LAK on r²SCAN geometries predicts that an O atom (bonded to 1 Ga and 3 Zn; 3.22 Å from the defect) at an O vacancy holding one H (charge -1; as H on metal; the missing O was bonded to 1 Ga and 2 Zn; nearest metals Zn at 1.3 Å, Zn at 1.6 Å, Ga at 1.7 Å, In at 3.1 Å and Zn at 3.5 Å) in a-InGaZnO4 at a low density of 5.24 g/cm³ (remark: such values missed their lab check; a learned potential made the glass; metals trap two of the electrons, and in HSE06 such forms are almost never as stable as charge +1; the sign means little, as η is near 1) has a quadrupole coupling C_Q of ¹⁷O of -1.88 MHz.